adsorbate-free diamond(001)-2×1, neutral P atom on C's site, 1.01 nm² cell
functional: r2SCAN+rVV10
remark: a carrier lies partly on the slab's underside; the reference's carrier lies at the surface, so it depends on that one's depth
Bader charge of the P atom (in the third atomic layer (between the dimer rows)): 3.05 e
Bader charge of the P atom (in the fourth atomic layer (between the dimer rows)): 3.05 e
Bader charge of the P atom in the sixth atomic layer: 3.22 e

MgZn3Se4 in P-43m, #215, P_{Mg} defect, an ordered alloy
functional: DFT (r2SCAN)
Q_Bader(P), q = +3: 0.52 e
Q_Bader(P), q = +2: 0.48 e
Q_Bader(P), q = +1: 0.48 e
Q_Bader(P), q = 0: 0.30 e
Q_Bader(P), q = -1: 0.06 e

rocksalt PbSe, P_{i} defect
functional: r2SCAN+rVV10
remark: this charge state isn't settled
Q_Bader(P), q = +3: 0.28 e
Q_Bader(P), q = 0: -0.33 e
Q_Bader(P), q = -1: -0.46 e